## fcc nickel, V<sub>Ni</sub>-mediated Cu<sub>Ni</sub> diffusion, path: the lowest for long-range travel
RPBE results
remark: a rival form or path lies close; this method missed its lab check
migration volume (positive if pressure raises the barrier): 1.9 Å³
minimum ∂E<sub>m</sub>/∂ε<sub>biax</sub> over orientations, (111) plane, tensile strain positive: -31 meV/%
highest slope of migration energy vs. tensile biaxial strain in the (111) plane among hop orientations: -28 meV/%
lower limit over orientations of the slope of hopping barrier versus tensile strain, uniaxial loading along [100]: -76 meV/%
upper limit over orientations of the slope of hopping barrier versus tensile strain, uniaxial loading along [100]: 33 meV/%

## a free-standing (110) film of 8 cation layers cut from monoclinic (P21/c) HfO2, with 2 × (O replaced by 2 F) on each face per 38 Å² cell
one-shot HSE06 on r2SCAN+rVV10 orbitals and geometries results
remark: not checked against measurements; the k-mesh can miss a band edge
E<sub>vac</sub> − E<sub>CBM</sub>(bulk) averaged over both faces: 4.81 eV

## amorphous In-Ga-Zn-O (In:Ga:Zn = 3:1:1), O atom (neighbours Ga at 1.93 Å (which has 5 O), Zn at 1.96 Å (4 O), Zn at 2.02 Å (4 O), In at 2.20 Å (4 O); 3.29 Å from the defect) at an O vacancy holding one H (charge -1; as H on metal; the missing O was bonded to 3 In; nearest metals In at 1.8 Å, In at 2.0 Å, In at 2.5 Å, Zn at 2.6 Å and In at 3.6 Å)
HSE06 on r2SCAN geometries results
remark: such values missed their lab check; a learned potential made the glass; metals trap two of the electrons, and in HSE06 such forms are almost never as stable as charge +1
electric quadrupole coupling constant C_Q of the O-17 nucleus: -3.10 MHz
electric-field-gradient (EFG) asymmetry η: 0.17

## tantalum-doped 2H-MoTe<sub>2</sub> (P63/mmc) at a doping level of 4.1×10²⁰ atoms/cm³ (3.12% Mo-site substitution), ordered uncharged dopants in a bulk layered crystal, r2SCAN+rVV10-optimized lattice of the undoped material, spin-orbit effects ignored
r2SCAN on r2SCAN+rVV10 geometries results
remark: not checked against measurements
free-hole-to-acceptor ratio p/N<sub>A</sub>: 1

## TaI on Si-terminated TaSi<sub>2</sub>(10-12)
optB88-vdW//rev-vdW-DF2 results
remark: the same calculation in rev-vdW-DF2 missed its lab check
formation energy referenced to solid Ta and gas-phase HI and H<sub>2</sub>: -1.74 eV

## elementary step SiClF<sub>2</sub>* + * → SiF<sub>2</sub>* + Cl* on tetragonal MoSi<sub>2</sub>(112) with Si termination
harmonic transition-state theory on RPBE//rev-vdW-DF2 results
remark: the saddle has no imaginary mode on a rigid slab
log10 of the forward rate coefficient in s⁻¹ at 200 °C: 7.1
log10 of the forward rate coefficient in s⁻¹ at 300 °C: 8.0
log10 of the forward rate coefficient in s⁻¹ at 400 °C: 8.6
log10(k<sub>rev</sub>/s⁻¹) at 300 °C, per site at unit coverages: 8.1

## surface reaction Mo(cyclo[CCHCHCHCH])(CH<sub>2</sub>CHCH<sub>2</sub>)(CO)<sub>2</sub>_ads → Mo(CH<sub>2</sub>CHCH<sub>2</sub>)(CO)<sub>2</sub>_ads + cyclo[CCHCHCHCH]_ads on Mo(321)
r2SCAN+rVV10//rev-vdW-DF2 results
remark: the same calculation in rev-vdW-DF2 missed its lab check; the saddle has no imaginary mode on a rigid slab
barrier height from the adsorbed reactant to the transition state: 0.79 eV

## NH2 adsorbed on Ni/Si-terminated NiSi(111)
rev-vdW-DF2 results
d<sub>min</sub>(N–Si), adsorbate N to surface Si: 1.72 Å
nitrogen–hydrogen bond length in the adsorbate: 1.02 Å

## polycrystalline C11b WSi2 interconnect line with a 1 nm nonconducting liner, aspect ratio 2, 295 K, diffuse walls, grain length = line width
PBEsol + a Boltzmann-Landauer line model results
remark: not checked against measurements; some of the line model's inputs missed their lab checks; the grain boundaries' resistance may depend on the cell; the grain boundaries' resistance may not be converged; another form of a grain boundary would change it
resistance per length, 8 nm wide trench: 38800 Ω/μm
resistance per length, 10 nm wide trench: 17500 Ω/μm
resistance per length, 15 nm wide trench: 4470 Ω/μm
resistance per length, 20 nm wide trench: 1780 Ω/μm
resistance per length, 50 nm wide trench: 113 Ω/μm
resistance per length, 12 nm wide trench: 9360 Ω/μm

## CF<sub>3</sub> on Si(100)-(2×1) where every dimer carries one OH on one atom and one H on the other, the OH always on the same side of the row, coverage 0.85 per nm², reacted: split into CF2 (on Si) and F (on Si), 1 C-F bond opened
HSE06-D3//r2SCAN+rVV10 results
remark: not checked against measurements; other products may be lower
E<sub>ads</sub> for reactive adsorption from the gas phase (negative if exothermic): -1.97 eV

## CH<sub>2</sub>C(OH)CHCO_ads on platinum (111)
RPBE//rev-vdW-DF2 results
remark: the same calculation in rev-vdW-DF2 missed its lab check on binding energies
free energy of adsorption with harmonic vibrational contributions at 200 °C and 10 Pa: 0.09 eV
free energy of adsorption with harmonic vibrational contributions at 300 °C and 10 Pa: 0.41 eV
free energy of adsorption with harmonic vibrational contributions at 400 °C and 10 Pa: 0.72 eV

## aqueous Si-O scission with NH<sub>3</sub> as the etching species (Si(OH)<sub>2</sub>F-OSi(OH)<sub>3</sub> cluster for SiO<sub>2</sub>), 3 additional explicit H₂O, etchant at 1 mol L⁻¹, associative reaction path
ωB97M-V/SMD//B3LYP-D4 results
remark: this method missed its lab check; the change with temperature is unreliable
ΔG‡ at 80 °C (maximum rise in G from the reactants or any prior minimum): 99.4 kJ mol⁻¹
log10 of the Eyring rate constant per bond (s⁻¹) at 80 °C and 1 M etchant: -1.8

## amorphous InGaZnO4 of low density (5.24 g/cm³), O atom (bonded to 1 In, 1 Ga and 1 Zn; to 1 In, 1 Ga and 2 Zn without the defect; 2.75 Å from the defect) at an O vacancy holding one H (charge -1; as H on metal; the missing O was bonded to 1 In, 2 Ga and 1 Zn; nearest metals Zn at 1.6 Å, In at 2.0 Å, Ga at 2.3 Å, In at 3.2 Å and Ga at 3.4 Å)
DFT (r2SCAN) results
remark: such values missed their lab check; a learned potential made the glass; it may ionize in a larger cell; metals trap two of the electrons, and in HSE06 such forms are almost never as stable as charge +1
electric quadrupole coupling constant C_Q of the O-17 nucleus: 5.22 MHz
electric-field-gradient (EFG) asymmetry η: 0.18

## the aqueous cleavage of the Ge-H bond of GeH(GeH3)2-H (a cluster model of germanium) by HO2⁻ (keeping its O-O bond), 3 further explicit waters, etchant at 1 mol/L, direct path with no adduct
B3LYP-D4/C-PCM results
remark: this method missed its lab check; ωB97M-V's barriers for Ge and SiGe are far above those from measured etch rates
Gibbs free energy rise ΔG (25 °C, between the two barrier-defining points of ωB97M-V): 131.4 kJ mol⁻¹

## bixbyite diindium trioxide (Ia-3), complex formed by fluorine on the oxygen site and zinc on the indium site, charge 0, on the In site with 6 O at 2.13 to 2.23 Å, atom: F with 3 In at 2.18 to 2.34 Å, 1 Zn at 2.61 Å and 3 O at 2.73 to 2.80 Å, part of the defect
DFT (r2SCAN) results
ground-state partial charge on fluorine from Bader analysis: -0.81 e

## native oxide of Co metal (wurtzite CoO(0001) model, 5.7 bridging OH groups per nm²), reaction MoCl5 → MoCl4* + Cl* at a full inhibitor layer of acetic acid (bound by AcOH + OH* → C2H3O2* + H2O; 5.7 per nm²), less one molecule per cell,, 1.40 nm² of surface per supercell
HSE06-D3(BJ)//r2SCAN+rVV10 results
remark: not checked against measurements; from a constrained structure, not a true saddle; its electronic state is in doubt; the top may be a constrained point on the way into the layer
transition-state energy relative to the separated reactants: -0.30 eV
increase in TS energy caused by the inhibitor, relative to the uninhibited surface, each at its best site: 3.92 eV

## Co substituting for Si at the coincidence interface of Si-terminated CoSi2(111) with Ti(0001), substituting for Si 0.9 Å from the interface plane, one antisite atom per 0.86 nm², matched at 7:12 surface cells, rotated by 10.9°, Ti strained by -2.2% and -2.2%
DFT (r2SCAN) results
remark: not checked against measurements; an idealized interface, with no sites tried inside the Ti; the partner has distorted; the host has moments that may be an artifact; the interface was relaxed in a higher electronic state
segregation energy from substitutional solution in the CoSi<sub>2</sub> bulk (negative when the solute is bound): 0.21 eV

## CHCC* → CCC* + H* on the Al-terminated θ-CuAl<sub>2</sub>(001) surface
RPBE//rev-vdW-DF2 results
remark: the surface itself rearranges
barrier height from the adsorbed reactant to the transition state: 2.07 eV

## (101)-oriented α-cristobalite SiO<sub>2</sub> with a single-silanol surface concentration of 4.9 × 10¹⁴ cm⁻², C atom (in C6H20HfN3O3Zr; bonded to 3 H and N; one of 6 alike) of the adsorbed product of the step Hf-O-H* + Zr(NMe2)4 → Hf-O-Zr(NMe2)3* + HNMe2 (earlier: HfCl4 binds at O-H and loses Cl as HCl, then H2O replaces the grafted group's Cl with OH, releasing HCl (three times)), surface coverage 0.61 nm⁻²
r2SCAN+rVV10 results
remark: the product may have lower forms
shortest C-H bond distance: 1.09 Å
max. C-H bond distance: 1.10 Å
length of the C–N bond: 1.46 Å
height relative to the topmost heavy atom of the surface before adsorption: 2.5 Å

## monoclinic HfO2(001) on amorphous SiO2, Hf atom (bonded to 7 O at 1.92 to 2.77 Å; 3.2 Å from the defect's centre; 0.6 Å into the monoclinic HfO2 from the interface) at interstitial H (charge -1; 1.2 Å into the monoclinic HfO2 from the interface) in a stack
hybrid DFT (HSE06) results
remark: one small model of the interface
IAO partial charge on Hf in the ground state: 1.64 e

## gas-phase reaction ZnMeEt → ZnMe + Et
r2SCAN-D4//PBE0-D3(BJ) results
remark: the same calculation in ωB97M-V missed its lab check
bond dissociation enthalpy (BDE) at 298 K: 257.9 kJ mol⁻¹

## amorphous In-Ga-Zn-O (In:Ga:Zn = 2:1:2), In atom (bonded to 5 O; 3.70 Å from the defect) at an O vacancy holding one H (charge +1; as H on metal; the missing O was bonded to 1 In, 1 Ga and 1 Zn; nearest metals Ga at 1.8 Å, Zn at 1.9 Å, In at 2.2 Å, In at 3.5 Å and Ga at 3.5 Å)
HSE06 on r2SCAN geometries results
remark: such values missed their lab check, which had only other elements; a learned potential made the glass
QCC C_Q for In-115: -251 MHz

## Ru(0001) with its terrace covered by 8.9 F per nm², etch step *RuF4 + *F → RuF5(g) (the Ru is an adatom, and takes F from the terrace), periodic surface cell, 1.01 nm² in area
r2SCAN+rVV10 results
Bader charge of the reacting F atom at the transition state: -0.64 e

## single Mo adatom on one layer of pseudomorphic Ru on Ir(111)
transition-state theory on PBEsol with r2SCAN+rVV10's prefactor results
remark: not checked against measurements; the added element's arrangement is assumed
surface-diffusion hop rate per path, lowest-barrier direction, 25 °C: 350 s⁻¹
surface-diffusion hop rate per path, lowest-barrier direction, 100 °C: 35000 s⁻¹
surface-diffusion hop rate per path, lowest-barrier direction, 250 °C: 6.4e+06 s⁻¹
surface-diffusion hop rate per path, lowest-barrier direction, 400 °C: 1.2e+08 s⁻¹